Calculated properties

ordered In0.5Ga0.5S (P6_3mc), in the unit cell of InGaSe2 by PBE+D3(BJ) -> calculated band gap Eg 0.55 eV
BeZn2 (Amm2), (100) plane strained biaxially by +1% by DFT-PBEsol -> calculated band gap Eg 0.00 eV
BP (P-6m2) by DFT (LDA) -> calculated band gap Eg 0.49 eV [lab value: BP (zinc blende, F-43m): band gap 2.0 eV]
4H-SiC, (11-20) plane strained biaxially by +2% by PBE0@PBE -> calculated band gap Eg 3.59 eV [lab value: unstrained SiC (4H, P63mc): band gap 3.26 eV (indirect)]